DFT results

With r2SCAN molecular dynamics, we obtain for the In recoil in indium phosphide (InP) in F-43m (bonded to 4 P, 144-atom cell at 0 K, kicked about 3° off [111], 3° from pointing at a bonded neighbour, on a line that passes 0.1 Å from the P atom 2.5 Å ahead, one trajectory after a recoil of 11.9 eV) a number of vacant In sites left of 1, a number of vacant P sites left of 0.00, a number of atoms left out of place (interstitial, shifted or on another element's site) of 3, a number of atoms that took a like atom's site of 0.00 and a final distance of the struck atom from its site of 4.2 Å.